Calculated properties

[r²SCAN] Hf-Ni-Zn compound HfNi3Zn9 (C2/m): Hf 5d PDOS at EF (states/eV/Hf atom) = 1.18, Ni 3d PDOS at EF (states/eV/Ni atom) = 0.45, Zn 3d PDOS at EF (states/eV/Zn atom) = 0.009